CaF2 in its bulk form (space group Fm-3m), etch reaction CaF2(s) + Hacac(g) → CaF(acac)(g) + HF(g); HSE06-D3(BJ)//r2SCAN+rVV10 (remark: only r2SCAN+rVV10 has a lab check's verdict); total reaction energy per atom removed: 3.90 eV
gas-phase dissociative electron attachment e⁻ + n-C3F7OCF=CF2 → CF2CFOCF2CF2 + CF3⁻, parent molecule: perfluoro(propyl vinyl ether); r2SCAN-D4//ωB97X-D3(BJ) (remark: not checked against measurements); thermodynamic threshold energy at 0 K: 2.08 eV